According to GFN1-xTB (tight binding), PbGe₇ (Pmm2, No. 25) has a B0 of 62 GPa.